{"compound": "Ca2SnO4", "space_group": "Pbam", "system": "(010) surface", "method": "r2SCAN+rVV10", "surface energy [J/m²]": 1.63}
{"compound": "rhombohedral Sb2Te3", "space_group": "R-3m", "method": "optB86b-vdW", "magnetic moment [μB per atom]": 0.00}
{"compound": "1T-TiTe₂", "method": "DFT (r2SCAN)", "root-mean-square Fermi velocity [10⁵ m/s]": 4.54, "plasma frequency along a [eV]": 3.39, "plasma frequency along b [eV]": 3.39, "plasma frequency along c [eV]": 2.05}
{"compound": "inverse spinel Zn₂SnO₄", "space_group": "P4₁22, tetragonal", "system": "temperature: 600, bands: hse06, carriers: holes, doping: 19", "method": "perturbation theory (r2SCAN)", "electronic permittivity, as AMSET was given it": 4.1}
{"compound": "tetragonal FeRh₅Ga₄", "space_group": "P4/mmm, tetragonal", "method": "DFT (r2SCAN)", "magnetic moment [μB per atom]": 0.00}
{"compound": "stoiberite (Cu₅V₂O₁₀)", "system": "gap: own, wavelength: 263, period: 136, width: 41, height: 204", "method": "r2SCAN+U, with independent particles", "film's refractive index n at 263 nm": 2.26, "film's extinction coefficient k at 263 nm": 1.14}
{"compound": "hexagonal MgRh₆As₄", "space_group": "P6̄m2, hexagonal", "method": "r2SCAN, for the best-conducting or the mean polarisation", "remark": "above a zero of ε1 at 0.80 eV that is too damped to count", "energy of the lowest plasmon for the best-conducting or the mean polarisation [eV]": 21.17}
{"compound": "hexagonal CsHoTe₂", "space_group": "P6₃/mmc, hexagonal", "method": "r2SCAN+rVV10", "formation energy [eV per atom]": -1.65}